Calculated properties

Q: What does r²SCAN+rVV10 give for CH3CH2OH adsorbed on clean InAs(110) (0.64 intact molecules per nm²) (remark: this method missed its lab check)?
A: The adsorption energy E_ads (negative = exothermic) is -1.00 eV.

Task: estimate the harmonic transition-state theory on r²SCAN+rVV10//rev-vdW-DF2 result for the reaction Mo(CH2CHCH2)Cp(CO)2* → Mo(CH2CHCH2)(CO)2* + (Cp)* on Mo(321) precovered with 1.8 (Cp) per nm² (in-plane cell area 1.67 nm²) (remark: the same calculation in rev-vdW-DF2 missed its lab check on clean surfaces' barriers; the barrier may be far too high, as the path may not begin at the reactant's lowest pose; a lower path, on which other bonds change too, may exist; only an estimate, as no saddle converged; may be too fast, as any rise to the separated fragments isn't counted).
Answer: common logarithm of the reaction probability per surface collision from the gas phase at 300 °C, layer blocking not included 0.0

Q: What does HSE06 on r²SCAN geometries give for an In atom (bonded to 5 O at 2.09 to 2.17 Å) in amorphous indium-zinc oxide (2:1 In:Zn) (undefected host, quenched structure no. 4) (remark: such values missed their lab check, which had only other elements; a learned potential made the glass)?
A: The ¹¹⁵In C_Q is 258 MHz.

Q: What does DFT-HSE06 give for a defect pair of boron substituting for silicon and sulfur substituting for carbon in 4H-CSi (P6_3mc) (4H polytype, charge 0, spin 1/2, on the hexagonal site of C and the hexagonal site of Si, about Cs symmetry, nucleus: Si with 4 C at 1.88 to 1.89 Å, 5.65 Å from the atom with the most spin) (remark: the cell is far too small for this state; sensitive to the k-mesh; rough, as it's sensitive to the k-mesh; the isotropic part lacks core polarization)?
A: The ²⁹Si Fermi contact term is -28.1 MHz and the ²⁹Si anisotropic hyperfine parameter b (with A∥ = a + 2b) is -0.80 MHz.

Task: estimate the PBEsol at r²SCAN's lattice result for a defect pair of boron substituting for aluminum and yttrium substituting for aluminum in wurtzite AlN (charge 0, Cs symmetry, local vibrational mode: the 3rd highest of 3, mostly of atoms other than the defect's B, in a phonon gap) (remark: its lab check passed, but had no case like this).
Answer: harmonic frequency 598 cm-1

Task: estimate the G0W0@ωB97X-D3(BJ)//ωB97X-D3(BJ) result for gaseous PI3 (name: phosphorus triiodide) (remark: not checked against measurements).
Answer: vertical ionization energy from occupied level 8 (counted from the HOMO, degenerate levels as one) 21.5 eV and vertical ionization energy from occupied level 9 (counted from the HOMO, degenerate levels as one) 23.4 eV

Q: What does rev-vdW-DF2 give for CH3N surface species on a NiAl(100) slab with aluminum termination (remark: this method missed its lab check)?
A: The formation energy w.r.t. CH4(g) + NH3(g) + H2(g) is -0.01 eV.

Task: estimate the PBE0-D3(BJ)/SMD//B3LYP-D4 result for the aqueous cleavage of the Si-O bond of Si(OH)3-OC(O)CH3 (a cluster model of deposited SiO2) by water (helped by H3PO4) (3 extra explicit H2O, [etchant] = 1 M, associative pathway) (remark: this method missed its lab check; in ωB97M-V/SMD it lies below a neighboring minimum, so is no barrier from that side).
Answer: Gibbs free energy change from the isolated reactants to the second transition state (hydrogen transfer) at 25 °C 24.2 kJ/mol

Q: What does PBE0-D3(BJ) on r²SCAN+rVV10 geometries give for one NO molecule in glassy TiSi2O6 (most stable site in a single supercell, center 2.92 Å from the nearest unperturbed host atom, shortest guest–host distance d(N–O) = 2.69 Å) (remark: not checked against measurements; a learned potential made the glass; the search can miss sites where the gas takes an electron or reacts)?
A: The ΔE_sol (free gas → dissolved state, negative if exothermic) is -0.30 eV.

Task: estimate the r²SCAN+rVV10 result for the removal of one surface atom as Rh(g) on initially clean Rh(111) after adsorption of 1.3 O atoms per nm² (surface area of 0.75 nm² per cell) (remark: not checked against measurements; an upper bound; its electronic state is in doubt; r2SCAN+rVV10's magnetism here may be an artefact).
Answer: removal energy at the easiest site found, with any ligands taken from the surface 7.33 eV

Task: estimate the rev-vdW-DF2 result for HI adsorbed on I-precovered Ir(111) with 5.8 I atoms per nm² (in-plane cell area 1.03 nm²) (remark: this method missed its lab check on clean surfaces).
Answer: E_ads (negative if bound) -0.82 eV

Task: estimate the PBEsol on HSE06 geometries result for substitutional manganese in diamond-cubic Ge (at the measured lattice, charge -1, spin 2, about Cs symmetry, nucleus: Ge with 4 Ge at 2.43 to 2.45 Å, 4.04 Å from the atom with the most spin) (remark: the isotropic part lacks core polarization).
Answer: isotropic ⁷³Ge hyperfine constant -5.01 MHz and b(⁷³Ge) (hyperfine tensor with A∥ = a + 2b) -0.16 MHz